Simulation summary

compound  case  functional  remark  d_min(Ga_ads-Ti_surf) [Å]  d_min(C_ads-Ti_surf) [Å]  d_min(H_ads-Ti_surf) [Å]  largest Ga-C bond length change upon adsorption [Å]  largest C-H bond length change upon adsorption [Å]
GaMe3 adsorbed on bare TiN(111), ending in Ti  molecular adsorption, coverage 1.08 nm⁻²  r2SCAN+rVV10  the slab's magnetism is unchecked; the slab's magnetism is probably much exaggerated; at best metastable, as a reacted form is lower in r2SCAN+rVV10  2.69  2.61  2.15  0.058  0.031